DFT results

Crystal & System & Method & Remark & Mean nearest-neighbor distance of Bi [Å] & Displacement of Bi from the lattice site [Å] & Mean nearest-neighbor distance of the replaced atom in the undoped host [Å] \\
\hline
Bi-doped GaSb (F-43m, 5.5×10²⁰ cm⁻³, 3.12% of Sb sites substituted) & periodically repeated neutral dopants, r2SCAN+rVV10 lattice constants of the pristine host, site symmetry -43m & DFT-r2SCAN & not checked against measurements & 2.702 & 0.00 & 2.643 \\